Calculated properties

We ran HSE06 ΔSCF on r²SCAN+rVV10 geometries on the bare, unpassivated (0001) surface of the α polymorph of Al2O3 (remark: its calibration, in a metal, may not carry over) and found that its vacuum-referenced Al 2p3/2 XPS binding energy of the interior component at a depth of roughly 3 Å (calibrated to a single measured peak) is 78.57 eV.
We ran r²SCAN on an O atom (bonded to 1 In and 3 Zn; 2.95 Å from the defect) at interstitial H (charge -1; as a hydroxyl; nearest metals Zn at 2.3 Å, Zn at 2.4 Å, Ga at 2.5 Å, In at 2.7 Å and In at 3.0 Å) in amorphous oxide with a metal composition of In:Ga:Zn = 1:2:1 (remark: such values missed their lab check; a learned potential made the glass; metals trap two of the electrons, and in HSE06 such forms are almost never as stable as charge +1) and found that its ¹⁷O quadrupolar coupling constant C_Q is -1.53 MHz and its η (EFG) is 0.33.
We ran HISS on N-doped amorphous Ga-Zn-O (one N_O, Ga:Zn = 1:5) (O site initially coordinated by four Zn (1.90, 1.95, 1.99, 2.06 Å), Fermi level at the CBM, chemical potentials from ½N2 and ½O2) (remark: a learned potential made the glass; not checked against measurements, and a related check on crystals missed; one site in one model) and found that its formation energy in charge state +1 is 6.70 eV and its formation energy in charge state -1 is 3.36 eV.
When the reaction tmm* → CH2C(CH)CH2* + H* on Al-terminated θ-CuAl2(001) (tmm: trimethylenemethane) is calculated with r²SCAN+rVV10//rev-vdW-DF2 (remark: the same calculation in rev-vdW-DF2 missed its lab check; the surface itself rearranges), the activation energy from the adsorbed reactant is 2.06 eV.
We ran PBEsol ΔSCF on r²SCAN+rVV10 geometries on an O atom (in CO; bonded to C) of reacted tricarbonyl(1,3-cyclohexadiene)ruthenium (split into C8H8O2Ru (on Cu) and CO (on Cu)) on bare Cu(111) surface (areal coverage of 1.14 per square nanometer) (remark: not checked against measurements; other products may be lower) and found that its core-level O 1s binding-energy shift (relative to O bonded to C in gaseous Ru(chd)(CO)3, after adding the adsorbate-free surface's work function) is -2.79 eV.
When the aqueous oxidation of the Ge-Ge bond of Ge(GeH3)(SiH3)(OH)-GeH3 (a cluster model of SiGe) by HO2⁻ (3 further explicit waters, etchant at 1 mol/L, one-step oxidation) is calculated with ωB97M-V/C-PCM//B3LYP-D4 (remark: this method missed its lab check; the change with temperature is unreliable; ωB97M-V's barriers for Ge and SiGe are far above those from measured etch rates), the lg(k/s⁻¹) per bond from Eyring theory at 80 °C and c(etchant) = 1 mol/L is 1.0.
When interstitial Mo in zinc-blende ZnSe (F-43m) is calculated with r²SCAN with HSE06 band edges (remark: a lower state may be missing; less sure for a partly filled d or f shell; an unsure finite-size correction; the host's gap may be too narrow), the (3+/2+) level relative to the valence band maximum is 0.62 eV and the (3+/2+) level's depth below the conduction band minimum is 1.80 eV.
We ran LAK on r²SCAN geometries on an O atom (bonded to 1 In and 2 Ga; 3.86 Å from the defect) at interstitial H (charge +1; as a hydroxyl; nearest metals Ga at 2.3 Å, Zn at 2.4 Å, Zn at 2.7 Å, Zn at 2.7 Å and Ga at 3.2 Å) in amorphous oxide with a metal composition of In:Ga:Zn = 1:3:2 (remark: such values missed their lab check; a learned potential made the glass) and found that its ¹⁷O quadrupolar coupling constant C_Q is -2.59 MHz.
We ran r²SCAN + Landauer transport on the Σ27 (552)[1-10] symmetric tilt grain boundary in bcc Mo (remark: this method missed its lab check) and found that its area-normalized resistance is 0.721 fΩ m², its mean probability of electron backscattering at the interface is 46.2 % and its specific Landauer conductance (per unit area) is 0.6406 ×10¹⁵ S/m².
We ran LAK on r²SCAN geometries on a Zn atom (bonded to 4 O; 3.31 Å from the defect) at interstitial H (charge -1; as H on metal; nearest metals Zn at 1.7 Å, Zn at 1.8 Å, Ga at 2.5 Å, Zn at 3.1 Å and Ga at 3.3 Å) in Ga-Zn-O in the amorphous phase (Ga:Zn at. ratio 1:1) (remark: such values missed their lab check; a learned potential made the glass; usually not the lowest form at this charge) and found that its zinc-67 quadrupolar coupling C_Q is -25.7 MHz.
When gaseous Mo(CO)4(NH3) (name: amminetetracarbonylmolybdenum) is calculated with binary-encounter-Bethe (BEB) theory on Hartree-Fock orbitals with an ωB97M-V threshold (remark: not checked against measurements; Hartree-Fock's electronic state may differ from DFT's), the maximum total electron-impact ionization cross section is 19.6 Å² and the electron energy at the peak of the ionisation cross section is 84 eV.
When the reaction cyclo[CH(SiCl2)CHCHCHCH]* → cyclo[CH(SiCl)CHCHCHCH]* + Cl* on Si-terminated ZrSi2(021) (axes c < a < b) is calculated with r²SCAN+rVV10//rev-vdW-DF2 (remark: the same calculation in rev-vdW-DF2 missed its lab check), the activation energy from the adsorbed reactant is 0.99 eV.
When the reaction O-H* + SiH2I2 → O-SiH2I* + HI (first ligand exchange) on hydroxylated (101) surface of α-cristobalite SiO2, 4.9 OH nm⁻², all single silanols (1.63 nm² surface cell) is calculated with r²SCAN+rVV10 (remark: not checked against measurements), the adsorption energy of the reactant before it reacts (negative values mean binding) is -0.50 eV, the reaction energy after desorption of the gaseous product, relative to the separated reactants is -0.37 eV, the ΔE_rxn from the separated reactants to the separated products, at the most favourable site found is -0.45 eV, the product-complex energy relative to the separated reactants (products adsorbed, not yet desorbed) is -0.64 eV and the energy required to desorb the gaseous product is 0.26 eV.
When the Co + Tc system (two neutral atoms in free space) (lowest-energy state found, ratio of the interatomic potential to the unscreened nuclear repulsion) is calculated with scalar-relativistic r²SCAN (remark: not checked against measurements; r2SCAN's free Co atom has a configuration that isn't the lowest in CCSD(T); r2SCAN's free Tc atom has a configuration that isn't the lowest in CCSD(T)), the screening function Φ(R = 0.9 Å) is 0.00931, the screening function Φ(R = 1 Å) is 0.00612, the screening function Φ(R = 1.1 Å) is 0.00395, the screening function Φ(R = 1.2 Å) is 0.00248, the screening function Φ(R = 1.3 Å) is 0.00150 and the screening function Φ(R = 1.4 Å) is 0.000867.
We ran RPBE//rev-vdW-DF2 on the reaction of adsorbed MoO(NH2)(OH) to form adsorbed MoO(H2O)(NH) at the molybdenum/nitrogen-terminated (001) face of beta-phase Mo2N and found that its activation energy from the adsorbed reactant is 1.08 eV.
When oxygen vacancy (V_O) close to the interface between amorphous ZrO2 and amorphous Al2O3 (interface 1, depth 1.8 Å into a-ZrO2, 4 zirconium neighbors) is calculated with HSE (remark: one site in one model; the glass itself may hold the carrier; a lower structure may be missing; this method missed its lab check; includes rebonding), the vertical transition level relative to the a-ZrO2 valence band maximum, q = +1 → +2 is 3.16 eV, the relaxation energy after the vertical transition from charge +1 to +2 is 1.36 eV and the total mass-weighted displacement, +2/+1 is 8.4 amu^½ Å.